Computed values

With GGA-PBEsol, we obtain for TaPtAl2 in Pmc21 (-1% uniaxial strain along [001]) a length of lattice vector a of 4.533 angstrom, a cell length b of 5.704 angstrom, a lattice constant c of 4.813 angstrom, a ρ_calc of 11.48 g/cm^3, a mean distance to the closest neighbouring atom of 2.704 angstrom and a shortest bond length from Ta to its first coordination sphere of 2.732 angstrom.
With DFT-LDA, we obtain for ZrSiO4 (zirconium silicate) in P-42_1m, tetragonal (at 2.5 GPa) an effective mass of electrons of 2.31 m_e.